Simulation summary

Sr2Au2CoO2S2 [I4/mmm]; vdW-DF; energy of formation -1.42 eV/atom
Mo2Si3C5 [R3m]; SevenNet-l3i5 (machine-learned potential); volume 11.4 Å³/atom
NbRh6V [P4/mmm, no. 123]; PET-MAD-S 1.6 (machine-learned potential); bulk modulus 236 GPa
Zn3Cd3SeTe5 [P3m1]; PET-MAD-S 1.6 (machine-learned potential); lowest optical phonon at the zone centre (negative if imaginary) 20.94 cm⁻¹; mean lattice thermal conductivity at 300 K 2.954 W/(m K); lattice thermal conductivity across the c axis at 300 K 2.990 W/(m K); lattice thermal conductivity along the c axis at 300 K 2.883 W/(m K); mean lattice thermal conductivity at 300 K with a single isotope of each element 2.997 W/(m K)
KLiMgSe2 [I-4m2, no. 119]; DFT-PBEsol; elastic Debye temperature 219.6 K
AuBrCa2O2 [R-3m, no. 166]; DFT-r2SCAN; mean electron mass 0.56 m_e
PtTiCuAl3 [Pmm2]; DFT-r2SCAN; electron-phonon coupling constant λ 0.281; electrons' mean free path at 300 K 7.039 nm
BHf5N4 [I4/m, no. 87], at 3 GPa; DFT-r2SCAN; lattice constant a 7.234 Å; lattice constant c 4.548 Å; density 13.39 g/cm³; mean distance to the nearest neighbour 2.260 Å; shortest distance from N to its first shell of neighbours 2.257 Å; longest distance from N to its first shell of neighbours 2.306 Å